DFT results

TiV2Mn in Fm-3m was studied in DFT-LDA, where its density of states within about 0.2 eV of the Fermi energy equals 1.333 states/eV per atom, its ⟨vF⟩ equals 3.805 10⁵ m/s, its Voigt–Reuss–Hill shear modulus equals 49.05 GPa, its Hill Young's modulus EH equals 136.6 GPa, its single-crystal elastic constant C11 equals 340.6 GPa and its single-crystal elastic constant C12 equals 148.6 GPa. Within MN12-L, AlAuB4 in #191 (at 3 GPa) is found to have a density of states within about 0.2 eV of the Fermi energy of 0.130 states/eV per atom. Within HSEsol, Cu2S3 in R-3m is found to have a density of states within about 0.2 eV of the Fermi energy of 0.465 states/eV per atom. HfSnS2Te2 in #164 ((0001) in-plane biaxial strain of -2%) was studied in r2SCAN-L, where its density of states within about 0.2 eV of the Fermi energy equals 0.201 states/eV per atom. Ba2AgAu4Sb3 in #115 (ε_[110] = +2.25%, uniaxial) was studied in r2SCAN meta-GGA, where its density of states within about 0.2 eV of the Fermi energy equals 0.266 states/eV per atom, its strain energy equals 1.420 meV/atom and its uniaxial stress (tension positive) equals 0.844 GPa. Within mBEEF, UFeSn in #189 (remark: doubtful) is found to have a density of states within about 0.2 eV of the Fermi energy of 1.442 states/eV per atom, a spin polarisation near the Fermi level of 85.23 % and a maximum local spin moment of 2.445 Bohr magnetons. MnCo3Al2 in #65 (at 8 GPa) was studied in DFT (PBEsol), where its density of states within about 0.2 eV of the Fermi energy equals 0.441 states/eV per atom, its spin polarisation near the Fermi level equals 75.34 % and its maximum local spin moment equals 2.584 Bohr magnetons. Within r2SCAN meta-GGA, Ba3Ga4Ge2 in #12 ((001) in-plane biaxial strain of +1.5%) is found to have a density of states within about 0.2 eV of the Fermi energy of 0.384 states/eV per atom, a strain energy of 3.616 meV/atom and an avg. in-plane stress (+ = tension) of 1.438 GPa. Y3CuAg2Sn3 in P-62m was studied in DFT (PBEsol), where its density of states within about 0.2 eV of the Fermi energy equals 0.615 states/eV per atom. VSTe in #24 was studied in AM05, where its density of states within about 0.2 eV of the Fermi energy equals 0.707 states/eV per atom, its spin polarisation near the Fermi level equals 99.88 % and its maximum local spin moment equals 1.212 Bohr magnetons. EuMnAlIn2 in P4/mmm was studied in optB86b-vdW+U, where its density of states within about 0.2 eV of the Fermi energy equals 0.406 states/eV per atom, its spin polarisation near the Fermi level equals 24.42 % and its maximum local spin moment equals 6.773 Bohr magnetons. Au2AgSb in #123 was studied in PBEsol+D3(BJ) (remark: doubtful), where its density of states within about 0.2 eV of the Fermi energy equals 0.373 states/eV per atom.